DFT results

| compound | symmetry | case | functional | remark | result |
|---|---|---|---|---|---|
| clean Ru(0001) | - | reaction Hf(NO3)4 → HfN4O12* (with its ring open) at a full inhibitor layer of acetic acid (bound by AcOH → C2H3O2* + ½ H2; 7.6 per nm²), in-plane cell area 1.57 nm² | rev-vdW-DF2//r²SCAN+rVV10 | not checked against measurements; an inhibitor lifts off the surface, over an unknown barrier; includes a rearrangement of the surface; the inhibitors move aside, over an unknown barrier | energy of the transition state with respect to the separated reactants -0.19 eV |
| Si4O5N2 on Si(001) | - | Si dangling bond (backed by three Si, a model of the Pb1 centre) near the interface, 1.0 Å into the Si from interface 2, total charge 0, reaction: Si-H → bare Si + H on a nearby anion | RPBE + transition-state theory with a kT/h prefactor | one path at one site in one model; the same calculation in HSE06 missed its lab check | lg(k$_{f}$/s⁻¹), ZPE-corrected, at 125 °C -8.1; lg(k$_{f}$/s⁻¹), ZPE-corrected, at 400 °C 0.7 |
| S_Al substitutional defect at the Al$_{3}$Sc(111)/Ru(0001) coincidence-lattice interface | - | Γ = 1/0.87 atoms/nm², 3:13 interface supercell, twisted by 16.1°, Ru lattice strained 2.7% and 2.7% | RPBE | the same calculation in r2SCAN missed its lab check; an idealized interface, with no sites tried inside the Ru; the two sides sheared, so it depends on the coverage; the conductor would break within itself first | Rice-Wang embrittlement energy per solute atom, signed negative for embrittlers and positive for cohesion enhancers, solute ending up on the Ru fracture surface -1.30 eV |
| 4H-silicon carbide | No. 186 | pair made of a vacancy on the silicon sublattice and interstitial oxygen (V$_{\mathrm{Si}}$–O$_{\mathrm{i}}$), lowest-energy structure taken separately for each charge | hybrid DFT (HSE06) | not checked against measurements | P$_{min}$ (q = -1, E$_{F}$ at VBM), lowest principal value of the elastic dipole tensor P$_{ij}$ (P > 0 for expansion) -14.8 eV; second-largest principal value of the elastic dipole tensor P$_{ij}$ at q = -1 with the Fermi level at the valence band edge (positive sign for expansion) 6.3 eV; maximum principal elastic dipole, charge -1, E$_{F}$ − E$_{VBM}$ = 0 (positive for expansion) 13.9 eV |
| reaction Mo(N(CH3)2)4* → Mo(N(CH3)2)3* + N(CH3)2* on Mo(110) precovered with 4.6 O per nm² | - | slab cell with a surface area of 1.75 nm² | harmonic transition-state theory on optB88-vdW//rev-vdW-DF2 | the same calculation in rev-vdW-DF2 missed its lab check on clean surfaces' barriers; the barrier may be too high, as the path starts above the reactants' lowest state; the saddle has no imaginary mode on a rigid slab; may be too fast, as any rise to the separated fragments isn't counted | log10 of the forward rate coefficient in s⁻¹ at 200 °C 8.8; log10 of the forward rate coefficient in s⁻¹ at 300 °C 9.5; log10 of the forward rate coefficient in s⁻¹ at 400 °C 9.9; log10 γ (reaction probability per gas-phase collision with the surface, no blocking by the layer, 300 °C) 0.0 |
| CH$_{2}$C(O)CHC(O)O* → CH$_{2}$C(O)CHCO* + O* on Cu(111) | - | - | harmonic transition-state theory on r²SCAN+rVV10//rev-vdW-DF2 | the same calculation in rev-vdW-DF2 missed its lab check on barriers | log10 of the forward rate coefficient in s⁻¹ at 200 °C -0.1; log10 of the forward rate coefficient in s⁻¹ at 300 °C 2.4; log10 of the forward rate coefficient in s⁻¹ at 400 °C 4.1; base-10 logarithm of the per-site reverse rate constant in s⁻¹ at 300 °C and unit coverages 10.8 |
| hydroxylated (0001) surface of α-Al$_{2}$O$_{3}$ with a bridging OH density of 15.3 nm⁻² | - | Br atom (bonded to B; accepting 2 H bonds from O; one of 3 alike) of intact adsorbed BBr3, adsorption density 0.73 nm⁻² | r²SCAN on r²SCAN+rVV10 geometries | a bond of the surface opens | Bader charge on Br in the ground state -0.58 e; final-state Bader charge of Br, including the core-hole charge 0.09 e; increase in the adsorbate's Bader electron population with the core hole (an overestimate of the charge transfer) 0.14; CLS_max − CLS_min for Br 3d5/2 over like atoms (initial state) 0.20 eV |
| second transition state in the aqueous cleavage of the Si-N bond of Si(OH)3-N(SiH3)2 (a cluster model of silicon nitride) by HF with HCl | - | 3 further explicit waters, etchant at 1 mol/L, its parts already together, associative path; at this point: Si-N breaks | B3LYP-D4/C-PCM | - | interatomic distance r(Si-N) for the bond to the departing group 2.374 Å; imag. freq. (abs. value) 197 1/cm |
| zinc-blende InP | F-43m | B on In's site, neutral | DFT (r2SCAN) | - | isotropic on-site force constant of B 8.9 eV/Å² |
| Hf(HBr)NBr on Hf/N-terminated HfN(100) | - | - | rev-vdW-DF2 | the program warned about an electronic state | minimum adsorbate–surface Hf–N distance 2.17 Å; shortest hafnium-hafnium bond from adsorbate to surface 3.00 Å; minimum adsorbate–surface Br–Hf distance 2.83 Å; minimum adsorbate–surface N–Hf distance 2.00 Å; length of the longest Hf-Br bond within the adsorbed species 2.67 Å; Br–H bond length in the adsorbate 1.67 Å |
| unsupported (101) nanosheet comprising 4 cationic layers of orthorhombic Pca21-Hf$_{0.5}$Zr$_{0.5}$O$_{2}$ | - | P ∥ c, alt. Hf/Zr planes, 1×2 cell, 1 O²⁻ per 74 Å² relocated from (−) face to (+) face | LDA on r²SCAN+rVV10 geometries | not checked against measurements | bulk energy of the parent phase with respect to monoclinic P21/c bulk 43.3 meV per cation |
| CH$_{3}$CH(CH$_{3}$)O* → CH$_{3}$C(CH$_{3}$)O* + H* on the Al-terminated Al$_{3}$Ti(110) surface | - | - | optB88-vdW//rev-vdW-DF2 | not checked against measurements | surface reaction energy ΔE, each adsorbate in its own cell 0.92 eV |
| InMe3 adsorbed on bare GaAs(110) | - | coverage 0.74 per nm², reacted: split into InC2H6 (on As) and CH3 (on Ga), 1 In-C bond opened | HSE06-D3//r²SCAN+rVV10 | the same calculation in r2SCAN+rVV10 missed its lab check; other products may be lower | reactive adsorption energy from the gas (negative if exothermic) -2.03 eV |
| clean NiSi(010) slab (Miller indices referred to the Pnma cell with b shortest) | - | surface Si atom (bonded to 4 Ni and Si, and to F of the adsorbate; 0.1 Å above the adsorbate-free surface's top heavy atom; one of 3 alike) beside reacted ClF3 (split into Cl (on Si) and 3 × F (on Si)), adsorption density 0.89 nm⁻² | RPBE ΔSCF on r²SCAN+rVV10 geometries | its lab check passed, but had no case like this; the thin slab distorts; the surface is metastable, as it has a lower form; other products may be lower | Si 2p3/2 binding energy (referenced to the Fermi level, calibrated to one measured line) 100.01 eV; Si 2p3/2 chemical shift referenced to the substrate's own Si 2p3/2 line 0.33 eV |
| substitutional Zr on the Al sublattice at the Σ9 (221)/[1$\bar{1}$0] STGB in CsCl-type NiAl | - | 0.74 nm² per solute atom | DFT (PBEsol) | not checked against measurements; the cut leaves faces that lie above the crystal's plain ones | Δ(2γ_int) per solute atom in the Rice-Wang model, solute at its most stable site on either fracture surface (negative = embrittling) -0.01 eV |
| Cd-substituted wurtzite ZnO (25% cation-site substitution) | - | zero stress, one Zn$_{36}$Cd$_{12}$O$_{48}$ special quasirandom structure (SQS) | DFT (LDA) | not checked against measurements; the gap is narrow, which makes responses unsure | ε$_{⊥}$(0) relative to c at fixed strain 11.27; low-frequency dielectric constant for E ∥ c, clamped cell 11.80 |